Computed values

## CaRhCu4 (space group F-43m)
DFT-r2SCAN results
electric field gradient V_zz at Ca: 0.00 ×10²¹ V/m²
electric field gradient V_zz at Rh: 0.00 ×10²¹ V/m²
electric field gradient V_zz at Cu: -1.83 ×10²¹ V/m²
electric field gradient asymmetry η at the copper nucleus: 0.00
abs(C_Q) for Cu: 9.75 MHz
highest nuclear quadrupole resonance frequency of copper: 4.87 MHz

## Cs2ThCl4F2 (space group C2/m)
r2SCAN+rVV10 results
⟨V_Bader⟩(Cs): 37.0 Å³
⟨V_Bader⟩(Th): 19.6 Å³
⟨V_Bader⟩(Cl): 33.9 Å³
⟨V_Bader⟩(F): 19.0 Å³

## SrMgF4 (space group P21/c)
r2SCAN shifted to the HSE06 gap results
optical absorption edge at 1 μm⁻¹ (direct transitions only): 9.30 eV
calculated absorption onset relative to the band gap: 0.12 eV
optical absorption edge at 10 μm⁻¹ (direct transitions only): 9.88 eV
linear absorption coefficient (direct transitions, 589 nm): 0.00 per μm
η_max of an ideal 0.5 μm thick solar cell (direct transitions only): 0.0 %

## Cs2NbCl6 (space group I4/mmm)
r2SCAN+rVV10 shifted to the HSE06 gap results
RI (long-wavelength limit): 1.86
ε_∞: 3.46
refractive index at a wavelength of 589 nm: 1.86
Δn (long-wavelength limit): 0.053
Δn at 589 nm: 0.183
optical absorption edge at 1 μm⁻¹ (direct transitions only): 1.64 eV

## ScAg3Al2 (space group P63/mmc)
DFT-r2SCAN results
stiffness matrix element C11: 174 GPa
stiffness matrix element C12: 80.9 GPa
stiffness matrix element C13: 59.9 GPa
stiffness matrix element C33: 139 GPa
stiffness matrix element C44: 29.2 GPa

## LiMnPa2Se6 (space group R3)
r2SCAN+rVV10 results
net magnetic moment μ: 0.00 Bohr magnetons per atom

## NH4GaBP2O8(OH) (space group P21/c)
DFT-r2SCAN results
energy above the convex hull: 0.0 meV/atom
E_coh: 4.85 eV per atom
mass per unit volume: 2.79 g/cm3

## C7H7NS4W (space group P-1)
DFT-HSE06 results
calculated direct band gap: 2.27 eV
calculated E_gap with SO coupling: 2.21 eV
calculated minimum direct band gap with spin-orbit coupling: 2.27 eV

## Ag6ZnAl5 (space group C2/m)
DFT-r2SCAN results
⟨V_Bader⟩(Ag): 19.2 Å³
⟨V_Bader⟩(Zn): 15.1 Å³
⟨V_Bader⟩(Al): 13.0 Å³

## La2CuNiO6 (space group R-3)
r2SCAN+U results
La 5d PDOS at E_F (states/eV/La atom): 0.010
La 4f PDOS at E_F (states/eV/La atom): 0.003
Cu 3d PDOS at E_F (states/eV/Cu atom): 0.28
Ni 3d PDOS at E_F (states/eV/Ni atom): 0.29
O 2p PDOS at E_F (states/eV/O atom): 0.11

## Ca3Au4Sn4 (space group Immm)
DFT-r2SCAN results
ε″ (interband, 0.5 eV): 79
ε″ (interband, 0.75 eV): 59
ε″ (interband, 1 eV): 47
ε″ (interband, 1.25 eV): 34
ε″ (interband, 1.5 eV): 25
ε″ (interband, 2 eV): 15

## RuMo2Te4 (space group P-1)
r2SCAN+rVV10 shifted to the HSE06 gap results
calculated absorption onset relative to the band gap: 0.08 eV
optical absorption edge at 10 μm⁻¹ (direct transitions only): 0.98 eV
linear absorption coefficient (direct transitions, 589 nm): 37 per μm
η_max of an ideal 0.5 μm thick solar cell (direct transitions only): 9.0 %